First-principles data

Ag2CoSn3Se8 (R-3m) by r2SCAN + SOC -> magnetocrystalline anisotropy constant 0.060 MJ/m³, E_MCA 0.13 meV per magnetic atom
ZrMn2Pt9 (P4/mmm, No. 123) by r2SCAN + SOC -> magnetocrystalline anisotropy constant 0.048 MJ/m³, E_MCA 0.028 meV per magnetic atom
ScCrC2 (P63/mmc) by r2SCAN + SOC -> magnetocrystalline anisotropy constant 0.080 MJ/m³, E_MCA 0.021 meV per magnetic atom
VMnNi14 (P4/mmm, No. 123) by r2SCAN + SOC -> magnetocrystalline anisotropy constant 0.66 MJ/m³, E_MCA 0.051 meV per magnetic atom, anisotropy field 2.3 T, magnetic hardness parameter √(K/(μ₀M_s²)) 1.24, theoretical maximum energy product 107 kJ/m³
MnNi6In (P4/mmm) by r2SCAN + SOC -> magnetocrystalline anisotropy constant -0.017 MJ/m³, E_MCA -0.0017 meV per magnetic atom
TiFeCoGe (F-43m, No. 216) by r2SCAN + SOC -> magnetocrystalline anisotropy constant -0.60 MJ/m³, E_MCA -0.091 meV per magnetic atom
TiFeAl (Pnma, No. 62) by r2SCAN + SOC -> magnetocrystalline anisotropy constant 0.075 MJ/m³, E_MCA 0.020 meV per magnetic atom
CoZn4 (I4/m, No. 87) by r2SCAN + SOC -> magnetocrystalline anisotropy constant 0.16 MJ/m³, E_MCA 0.065 meV per magnetic atom